DFT results

* pristine GaN(101̄0), surface N atom (bonded to 3 Ga, and to S of the adsorbate; 0.1 Å above the adsorbate-free surface's top heavy atom) beside reacted SF6 (split into F3S (on N), F (on N) and 2 × F (on Ga)), coverage 1.01 per nm²: r²SCAN+rVV10 (remark: other products may be lower) N-Ga bond length (min) 1.95 Å, largest bond length d(N–Ga) 2.00 Å, distance from surface N to the bonded S atom of the adsorbate 1.84 Å